r2SCAN gives ZrO2 in Pca21 a ⟨V_Bader⟩(Zr) of 9.9 Å³ and a ⟨V_Bader⟩(O) of 12.1 Å³. r2SCAN gives Ba2AgAu4Sn3 in P-4m2, tetragonal a ⟨V_Bader⟩(Ba) of 27.0 Å³, a ⟨V_Bader⟩(Ag) of 21.6 Å³, a ⟨V_Bader⟩(Au) of 27.6 Å³ and a ⟨V_Bader⟩(Sn) of 24.0 Å³.